Compound, Case, Functional, Remark, "Average defect-induced shift in the spectral centroid of the O K edge, same atom with and without the defect, for the 3 absorbing sites bonded to 2 Zn [eV]", "Average defect-induced shift in the spectral centroid of the O K edge, same atom with and without the defect, for the 9 absorbing sites bonded to 3 Zn [eV]"
amorphous GaZnO_x (Ga/Zn = 1/2), hydroxyl's O at interstitial H (charge +1), LAK with a full core hole on r2SCAN geometries, such values missed their lab check; a learned potential made the glass; most sites include a lasting rearrangement of the glass, 0.93, 0.81